## Al replacing Ga near the interface between an Al2O3 overlayer and GaN(0001), GaN (0001) Ga-face against Al2O3, interface 1, 0.8 Å into GaN, site bonded to 3 N + 1 O
r2SCAN meta-GGA results
remark: one site in one model; shallow levels aren't counted
charge state stable throughout the band gap of GaN: 0.00 e

## C substituting for Ga near the Si3N4/GaN interfaces on both polar faces, 5.7 Å deep in GaN, interface 1, Ga-face (0001) GaN/Si3N4
r2SCAN meta-GGA results
remark: one site in one model; shallow levels aren't counted
charge state stable throughout the band gap of GaN: 1 e

## V_N near the Al0.25Ga0.75N/GaN(0001) interface, with the Al0.25Ga0.75N pseudomorphic, 1.0 Å into the Al0.25Ga0.75N from interface 1, the Ga face, (0001), of GaN against Al0.25Ga0.75N
r2SCAN meta-GGA results
remark: one site in one model; shallow levels aren't counted
charge state stable throughout the band gap of GaN: 1 e

## vacant O site near the boundary between HfO2 and GaN(0001), a-HfO2/GaN(0001) Ga-face, interface 1, 3.7 Å into the a-HfO2, site bonded to 3 Hf
TASK results
remark: one site in one model; shallow levels aren't counted; includes a wider rearrangement of the stack; a lower structure may be missing
charge state stable throughout the band gap of GaN: 2 e